Simulation summary

[r²SCAN] amorphous In-Ga-Zn-O (In:Ga:Zn = 2:1:1), In atom (bonded to 6 O; 3.48 Å from the defect) at an O vacancy (charge +2; the missing O was bonded to 3 In and 1 Zn; nearest metals Zn at 2.1 Å, In at 2.2 Å, In at 2.8 Å, In at 2.9 Å and Ga at 3.1 Å) (remark: not checked against measurements; a learned potential made the glass; includes a lasting rearrangement of the glass; without the cell's charged background, about 0.2 eV higher per unit of positive charge; with the core hole its sign may differ): In 1s binding energy shift without final-state effects, relative to the In average in the defect-free film = -0.04 eV, defect-induced initial-state shift in the In 1s binding energy of the same atom = 0.14 eV
[ωB97X-D3(BJ)] gas-phase ligand-exchange reaction GeCl4 + Zn(C2H5)2 → GeCl3CH2CH3 + Zn(C2H5)Cl: entropy of reaction at 298 K and 1 bar = 9.6 J/(mol K), ΔZPE of reaction = 4.3 kJ mol⁻¹
[CCSD(T)//ωB97X-D3(BJ)] gas-phase dissociative ionization e⁻ + CoCp(CO) → Co(CO) + Cp⁺ + 2 e⁻ (remark: not checked against measurements; some of this molecule's thresholds have a large triples correction): thermochemical reaction threshold ΔE(0 K) = 12.58 eV
[RPBE//rev-vdW-DF2] CCHC(C)CHCCHC(a) → CCHC(C)CHC(a) + CHC(a) on the ruthenium (10-11) surface (remark: not checked against measurements): energy change of the surface reaction, each species adsorbed on its own = -0.14 eV
[PBEsol + transition-state theory with r²SCAN vibrations] ZrSi2 (Cmcm), interstitial Si (remark: the same calculation in r2SCAN missed its lab check on diffusion in compounds): log10(D_defect,b / cm² s⁻¹) at 300 °C = -11.4
[HSE06 on r²SCAN geometries] InGaZnO4 (amorphous, low density, 5.53 g/cm³), Ga atom (bonded to 4 O; 3.74 Å from the defect) at an O vacancy holding one H (charge +1; as H on metal; the missing O was bonded to 1 In, 1 Ga and 1 Zn; nearest metals Ga at 1.7 Å, Zn at 2.0 Å, In at 2.3 Å, Ga at 2.8 Å and Ga at 3.3 Å) (remark: such values missed their lab check; a learned potential made the glass; includes a lasting rearrangement of the glass): C_Q (e²qQ/h) of ⁷¹Ga = 19.1 MHz
[optB88-vdW//rev-vdW-DF2] Al(CH3)Br* → Al(CH3)* + Br* on W(110) (remark: this method puts whole depositions too far uphill; a bond is so stretched that an adsorbate may be little more than its pieces): energy change of the surface reaction, each species adsorbed on its own = -0.34 eV
[ωB97X-D3(BJ)] gaseous NiPr⁻, doublet, anion of: isopropylnitrene: partial charge per CH3 group (Hirshfeld) = -0.13 e, net Hirshfeld charge on the CH fragment = -0.16 e, Hirshfeld charge q(N) = -0.58 e, Hirshfeld spin population ρs of each CH3 group = 0.05, unpaired spin population on the CH group from Hirshfeld analysis = 0.05, Hirshfeld spin population ρ_spin(N) = 0.84